Within r2SCAN, MoTaLaKO6 (F-43m) is found to have an energy gain of noncollinear order at fixed geometry of 0.0 meV per magnetic atom and an energy gain of noncoplanar order over the lowest coplanar or collinear state of 0.0 meV per magnetic atom.